DFT results

We ran scalar-relativistic LDA on an isolated neutral Cl–Fe atom pair (zero of energy at infinitely separated atoms, lowest electronic state obtained) (remark: not checked against measurements) and found that its pair potential V(r) at r = 0.2 Å is 8426.4 eV, its pair potential V(r) at r = 0.25 Å is 5295.4 eV, its pair potential V(r) at r = 0.3 Å is 3461.7 eV, its pair potential V(r) at r = 0.35 Å is 2338.7 eV, its pair potential V(r) at r = 0.4 Å is 1621.9 eV and its pair potential V(r) at r = 0.45 Å is 1158.9 eV. We ran scalar-relativistic r2SCAN on an isolated neutral Ti–As atom pair (zero of energy at infinitely separated atoms, lowest electronic state obtained) (remark: not checked against measurements) and found that its pair potential V(r) at r = 0.25 Å is 7867.7 eV, its pair potential V(r) at r = 0.3 Å is 5113.3 eV, its pair potential V(r) at r = 0.35 Å is 3519.3 eV, its pair potential V(r) at r = 0.4 Å is 2507.2 eV, its pair potential V(r) at r = 0.45 Å is 1750.9 eV and its pair potential V(r) at r = 0.5 Å is 1247.6 eV. We ran scalar-relativistic CCSD(T) on an isolated neutral Al–Sb atom pair (zero of energy at infinitely separated atoms, lowest electronic state obtained) (remark: not checked against measurements) and found that its pair potential V(r) at r = 1.2 Å is 47.60 eV, its pair potential V(r) at r = 1.3 Å is 32.23 eV, its pair potential V(r) at r = 1.4 Å is 21.83 eV, its pair potential V(r) at r = 1.5 Å is 14.57 eV, its pair potential V(r) at r = 1.6 Å is 9.417 eV and its pair potential V(r) at r = 1.8 Å is 3.181 eV. We ran scalar-relativistic MP2 on an isolated pair of neutral Fe and Se atoms (lowest electronic state found, relative to the separate atoms) (remark: not checked against measurements) and found that its pair potential V(r) at r = 0.4 Å is 2772.3 eV, its pair potential V(r) at r = 0.45 Å is 1937.1 eV, its pair potential V(r) at r = 0.5 Å is 1401.0 eV, its pair potential V(r) at r = 0.6 Å is 790.9 eV, its pair potential V(r) at r = 0.7 Å is 467.6 eV and its pair potential V(r) at r = 0.8 Å is 279.6 eV. We ran scalar-relativistic r2SCAN on an isolated neutral Cs–Pb atom pair (zero of energy at infinitely separated atoms, lowest electronic state obtained) (remark: not checked against measurements; lacks spin-orbit coupling, which matters here) and found that its pair potential V(r) at r = 2 Å is 10.07 eV, its pair potential V(r) at r = 2.2 Å is 4.783 eV, its pair potential V(r) at r = 2.4 Å is 2.057 eV, its pair potential V(r) at r = 2.6 Å is 0.550 eV, its pair potential V(r) at r = 2.8 Å is -0.549 eV and its pair potential V(r) at r = 3 Å is -1.157 eV. When an isolated neutral Ne–Se atom pair (zero of energy at infinitely separated atoms, lowest electronic state obtained) is calculated with scalar-relativistic PBE0 (remark: not checked against measurements), the pair potential V(r) at r = 2.8 Å is 0.081 eV and the pair potential V(r) at r = 3 Å is 0.033 eV. When an isolated neutral Ti–Zr atom pair (zero of energy at infinitely separated atoms, lowest electronic state obtained) is calculated with scalar-relativistic ωB97M-V (remark: not checked against measurements), the pair potential V(r) at r = 1.2 Å is 44.54 eV, the pair potential V(r) at r = 1.3 Å is 26.84 eV, the pair potential V(r) at r = 1.4 Å is 15.48 eV, the pair potential V(r) at r = 1.5 Å is 8.304 eV, the pair potential V(r) at r = 1.6 Å is 3.955 eV and the pair potential V(r) at r = 1.8 Å is 0.077 eV. When an isolated neutral Sn–Xe atom pair (zero of energy at infinitely separated atoms, lowest electronic state obtained) is calculated with scalar-relativistic Hartree-Fock (remark: not checked against measurements), the pair potential V(r) at r = 0.8 Å is 790.4 eV, the pair potential V(r) at r = 0.9 Å is 506.5 eV, the pair potential V(r) at r = 1 Å is 325.1 eV, the pair potential V(r) at r = 1.1 Å is 213.0 eV, the pair potential V(r) at r = 1.2 Å is 143.4 eV and the pair potential V(r) at r = 1.3 Å is 99.12 eV. We ran scalar-relativistic r2SCAN on an isolated neutral Mg–Ba atom pair (zero of energy at infinitely separated atoms, lowest electronic state obtained) (remark: not checked against measurements) and found that its pair potential V(r) at r = 3 Å is 0.201 eV, its pair potential V(r) at r = 3.25 Å is -0.016 eV and its pair potential V(r) at r = 3.5 Å is -0.080 eV. When an isolated neutral P–Sb atom pair (zero of energy at infinitely separated atoms, lowest electronic state obtained) is calculated with scalar-relativistic MP2 (remark: not checked against measurements), the pair potential V(r) at r = 0.25 Å is 8128.8 eV, the pair potential V(r) at r = 0.3 Å is 5427.4 eV, the pair potential V(r) at r = 0.35 Å is 3748.5 eV, the pair potential V(r) at r = 0.45 Å is 1906.1 eV, the pair potential V(r) at r = 0.5 Å is 1417.4 eV and the pair potential V(r) at r = 0.6 Å is 839.3 eV. When an isolated neutral Ni–Rh atom pair (zero of energy at infinitely separated atoms, lowest electronic state obtained) is calculated with scalar-relativistic CCSD(T) (remark: not checked against measurements), the pair potential V(r) at r = 0.7 Å is 558.4 eV, the pair potential V(r) at r = 0.8 Å is 319.5 eV, the pair potential V(r) at r = 0.9 Å is 190.7 eV, the pair potential V(r) at r = 1 Å is 116.2 eV, the pair potential V(r) at r = 1.1 Å is 70.95 eV and the pair potential V(r) at r = 1.2 Å is 42.96 eV. We ran scalar-relativistic ωB97M-V on an isolated pair of neutral Cr and Te atoms (lowest electronic state found, relative to the separate atoms) (remark: not checked against measurements) and found that its pair potential V(r) at r = 2.2 Å is -1.642 eV. When an isolated pair of neutral K and Rh atoms (lowest electronic state found, relative to the separate atoms) is calculated with scalar-relativistic CCSD(T) (remark: not checked against measurements), the pair potential V(r) at r = 0.8 Å is 306.1 eV, the pair potential V(r) at r = 0.9 Å is 182.2 eV, the pair potential V(r) at r = 1 Å is 111.8 eV, the pair potential V(r) at r = 1.1 Å is 70.22 eV, the pair potential V(r) at r = 1.2 Å is 44.49 eV and the pair potential V(r) at r = 1.3 Å is 27.93 eV. When an isolated neutral Mn–Fe atom pair (zero of energy at infinitely separated atoms, lowest electronic state obtained) is calculated with scalar-relativistic r2SCAN (remark: not checked against measurements), the pair potential V(r) at r = 0.5 Å is 1089.0 eV, the pair potential V(r) at r = 0.6 Å is 548.0 eV, the pair potential V(r) at r = 0.7 Å is 293.6 eV, the pair potential V(r) at r = 0.8 Å is 166.0 eV, the pair potential V(r) at r = 0.9 Å is 95.35 eV and the pair potential V(r) at r = 1 Å is 54.19 eV. We ran scalar-relativistic CCSD(T) on an isolated neutral Fe–As atom pair (zero of energy at infinitely separated atoms, lowest electronic state obtained) (remark: not checked against measurements) and found that its pair potential V(r) at r = 1.6 Å is 4.753 eV, its pair potential V(r) at r = 1.8 Å is 0.791 eV and its pair potential V(r) at r = 2 Å is -0.693 eV. We ran scalar-relativistic MP2 on an isolated pair of neutral N and Ge atoms (lowest electronic state found, relative to the separate atoms) (remark: not checked against measurements) and found that its pair potential V(r) at r = 0.9 Å is 54.09 eV, its pair potential V(r) at r = 1 Å is 30.88 eV, its pair potential V(r) at r = 1.1 Å is 16.20 eV, its pair potential V(r) at r = 1.2 Å is 7.164 eV, its pair potential V(r) at r = 1.3 Å is 1.795 eV and its pair potential V(r) at r = 1.4 Å is -1.196 eV.